Formula; Space group; Case; Theory; Remark; Result; experimental value
Sr8Al11MoO24Se2; P1; -; r2SCAN; the magnetic order is undecided; "maximum magnetic moment on an individual atom 1.31 Bohr magnetons; magnetic polarization J 0.04 T; ferromagnetic stabilization energy relative to the lowest competing magnetic order 0.0 meV per magnetic atom"; -
(100) MoTi7N8 surface; Fm-3m, #225; -; r2SCAN; on the Ti3MoN4 side of (100), N next to Mo, H to N; r2SCAN energy of NH3 fragments coadsorbed on neighboring sites -0.17 eV; -
AgNi2Zr2; P4/mbm, #127; -; r2SCAN; -; average volume per atom 16.5 A^3/atom; -
Sn16Zn15NiSb32; P-4, #81; spin-unpolarized; HSEsol; -; formation energy per atom -0.08 eV per atom; -
(110) Cu4Hf3 surface; I4/mmm, #139; -; r2SCAN; on (110), next to Hf; r2SCAN energy of H2O fragments coadsorbed on neighboring sites -3.59 eV; -
CdPb3K8Cl16; C2/m, #12; -; r2SCAN+rVV10; -; formation energy per atom -1.94 eV per atom; -
Ga2Mg4Nd; Cmmm, #65; -; r2SCAN; -; "density ρ 4.06 g/cm3; formation energy ΔEcp relative to the most competing phases 10 meV/atom; Fermi-level density of states 0.40 per eV per atom"; -
defect chalcopyrite Ga2MgSe4; -; -; r2SCAN; -; total magnetic moment per atom 0.00 μB/atom; -
InZn2AgTe4; I-4, #82; -; DD-r2SCANH with spin-orbit coupling; -; DD-r²SCANH direct–fundamental gap difference Eg,dir − Eg 0.00 eV; -
(114) In3Rh4Sc surface; I4/mmm, #139; -; r2SCAN; -; WF 4.45 eV; -
Nb; -; -; r2SCAN; -; mean E_vac for a set of vacancies 2.93 eV; -
(010) Zn2MgSe3 surface; Imm2, #44; -; the study of adsorption in HSE06 (starting from r2SCAN+rVV10's structures); -; "oxygen adsorption energy calculated with the HSE06 hybrid functional 2.03 eV; sulfur adsorption energy calculated with the HSE06 hybrid functional 0.95 eV; difference in adsorption energies (O minus S) at the HSE06 level 1.09 eV"; -
Al3Ni4Si; Im-3m, #229; -; r2SCAN; -; formation energy per atom -0.61 eV per atom; -
MoBi6O12; R-3, #148; -; an optimally tuned hybrid (PBE-based); -; "tuned short-range Fock exchange fraction α 18.3 %; Wannier function spread (tuning orbital) 1.61 Å²"; -
ZnO; -; -; r2SCAN; -; "CB to CB+1 separation ΔE at the CBM k-point 4.64 eV; smallest separation ΔE_min to the next band for near-edge hole states 0.00 eV; smallest principal effective mass of holes 1.63 m_e; maximum eigenvalue of the hole effective-mass tensor 2.69 m_e; abs(Ev↑ − Ev↓) 0.00 eV; separation ΔE between the top valence band and the next lower band at the hole band edge 0.00 eV"; hole mass 0.59 m_e (overall value)
(221) PdTa3 surface; Pm-3n, #223; -; r2SCAN; -; surface energy 2.74 J m-2; -
PbFCl-type BaClF; -; -; r2SCAN+rVV10; -; "shear modulus of elasticity 22 GPa; Young's modulus 57 GPa"; -
(010) Rh4FeSi2 surface; Pnma, #62; -; r2SCAN; -; WF 4.76 eV; -
chalcopyrite AlCuS2; I-42d, #122; -; an optimally tuned hybrid with spin-orbit coupling; -; theoretical bandgap energy 3.55 eV; band gap 3.49 eV (chalcopyrite, 300 K, direct, electroreflectance)
Zr2Co3Ga; P63/mmc; (20-23) surface; r2SCAN; -; surface energy 2.11 J m-2; -
(001) MnCaSrO4 surface; I4mm, #107; -; r2SCAN; -; surface energy 0.77 J m-2; -
AlCo2Y2; Immm, #71; -; PBEsol; -; K0 103 GPa; -
InLiGeO4; Pnma, #62; -; r2SCAN (on a learned potential's structures, which DFT didn't relax again where its forces were small, with any size correction from that potential's own relaxations); here with no correction for the supercell's size; 3D percolation barrier for interstitial H migration 0.993 eV; -
(110) Co surface; P4_132, #213; -; RPBE; -; Ead of O using RPBE 0.22 eV; -